First-principles data

| Crystal | Symmetry | System | Method | Result |
|---|---|---|---|---|
| Pd2Ni2SeSTe2 | P3m1 | 2 + 2 superlattice | PBE | ρ_calc 7.902 g/cc; nearest-neighbor distance averaged over all atoms 2.582 Å; lattice parameter a 3.908 Å; unit cell dimension c 22.14 Å; mean Se–neighbor distance (6 nearest neighbors) 2.643 Å; mean S–neighbor distance (6 nearest neighbors) 2.617 Å |
| CdZnMg2Te4 | P-4m2, no. 115 | superlattice period 3 + 3 | PBEsol | volume 32.2 Å³/atom |